Calculated properties

Experimentally, MgO (Fm-3m) has an electron affinity of 1 eV. According to DFT (r2SCAN), the (110) face of rock-salt magnesium oxide (film thickness 4.5 Å) has an E_vac − E_CBM of 2.71 eV.
At the DFT-PBEsol level, Mg at the Si position (next to 1 Ge and 3 Si) in monoclinic Ge2Si3 (No. 8) (1 in every 18 substituted) shows a theoretical gap between the highest occupied and lowest unoccupied levels of 0.000 eV.
According to MACE-MPA-0 (machine-learned potential), tetragonal Ba2CeO6Sn (No. 123) has a heat of formation of -2.82 eV/atom.
According to DFT-PBEsol, Ge substituting for Ga (site 1 of 3) in AlGaAs2 (Cm) (11.1% Ge) has a unit cell dimension a of 14.90 Å, a b of 4.034 Å, a lattice constant c of 9.583 Å, an average distance from the dopant site to its 4 nearest neighbors of 2.495 Å and a volume change per atom of 0.634 %.
According to DFT-PBEsol, the (010) face of mohite (dicopper tin trisulfide) (film thickness 5.7 Å) has an electron work function of 5.03 eV.
According to mBJ, Na at the Cd position in tetragonal CdIn2Se4 (cadmium indium selenide) (No. 111) (+1% (001) epitaxial strain, dopant fraction 1/4) has a net spin magnetisation per cell of 1 Bohr magnetons and a largest local magnetic moment (spin contribution) of 0.112 Bohr magnetons.
According to DFT (LDA), the (100) surface of HfO2 (P42/nmc) (5.4 Å film) has an E_vac − E_VBM of 5.26 eV.
According to PBE+D3(BJ), the (11-20) face of trigonal As2Ga3Sb (No. 156) (film thickness 8.3 Å) (remark: doubtful: it includes the strain energy of another functional's geometry) has a surface energy γ of 0.69 J m-2.
According to DFT-PBE, the (110) face of orthorhombic CO4Si (No. 20) (film thickness 13.5 Å) has a surface energy γ of 0.02 J m-2.
According to DFT-PBEsol, the neutral Ge vacancy in cubic GaGeV6 (No. 200) (32-atom host supercell) has a mean radial displacement of the defect's first coordination shell (positive outward) of 0.014 Å and a maximum host-atom displacement of 0.037 Å.
At the SevenNet-l3i5 (machine-learned potential) level, rhombohedral GeMg2O6Ti (No. 146) shows a Voigt–Reuss–Hill shear modulus of 79.65 GPa, an aggregate Young's modulus Y (VRH) of 205.8 GPa, a frequency of the highest optical mode at Γ in the computed cell of 676.2 cm⁻¹, a ΔH_mix relative to MgTiO3 (R-3) and MgGeO3 (R-3) of 27.37 meV atom⁻¹, a Poisson's ratio (Voigt–Reuss–Hill average) of 0.292 and a longitudinal acoustic velocity (polycrystalline average) of 7.976 km/s.
At the r2SCAN+rVV10 level, Al at the Zn position in tetragonal BeSe2Zn (No. 122) (1 in every 8 substituted) (remark: doubtful: the moment doesn't fit the electron count, so bands are partly filled on this k-mesh) shows a theoretical maximum gap around the Fermi energy of 2.693 eV and a theoretical gap between the highest occupied and lowest unoccupied levels of 0.000 eV.
According to DFT (r2SCAN), the neutral B vacancy (site 2 of 2) in hexagonal B4LaLuRh6 (No. 191) (36-atom supercell, referenced to the pure elements) has a formation energy of 0.71 eV.
When InP (F-43m) is measured, the electron mass is 0.077 m_e (at Γ). According to DFT (LDA), zinc-blende indium phosphide (No. 216) has an average electron effective mass of 0.04 m_e.
At the DFT-PBEsol level, rhombohedral Al2As5GaIn2 (No. 160) shows a frequency of the lowest Γ-point optical mode (negative values denote imaginary frequencies) of 35.64 cm⁻¹.
According to PET-OMat-S (machine-learned potential), the (10-10) face of hexagonal LiNa2Sn (No. 194) (film thickness 13.0 Å) has a surface energy γ of 0.49 J m-2.
According to DFT-PBEsol, orthorhombic C6Cr5Nb (No. 47) has a cell volume per atom of 8.8 Å³ per atom.
According to DFT-PBEsol, cubic MoNiSi (No. 216) has a unit cell dimension a of 5.539 Å.
According to DFT-PBEsol, monoclinic YNbO4 (yttrium niobate) (No. 4) has a hole effective mass mh* harmonically averaged over directions of 1.755 m_e, a Voigt–Reuss–Hill shear modulus of 79.57 GPa, an aggregate Young's modulus Y (VRH) of 202.5 GPa, a Poisson's ratio (Voigt–Reuss–Hill average) of 0.273 and a longitudinal acoustic velocity (polycrystalline average) of 6.630 km/s.
According to DFT (r2SCAN), the (110) face of orthorhombic CoNiSi2 (No. 25) (film thickness 8.6 Å) (remark: doubtful: it includes the strain energy of another functional's geometry) has a surface energy γ of 1.39 J m-2.
At the PET-OMat-S (machine-learned potential) level, rhombohedral C3HfNbW2 (No. 160) shows a c44 of 44.92 GPa, a Poisson's ratio (Voigt–Reuss–Hill average) of 0.342, a longitudinal acoustic velocity (polycrystalline average) of 5.476 km/s, a speed of sound (shear waves, polycrystal) of 2.685 km/s and a θD^el of 388.0 K.
According to rev-vdW-DF2, the (11-20) face of hexagonal N3TaW2 (No. 187) (film thickness 5.8 Å) has an electron work function of 4.77 eV.
At the PBE+D3(BJ) level, Bi at the S position in trigonal SSe3W2 (No. 156) (1 in every 4 substituted) shows a ΔE_sub of 2.94 eV.
At the DFT (LDA) level, a sheet of orthorhombic MoTe4W (No. 31) (2-layer) shows an electron work function of 4.71 eV.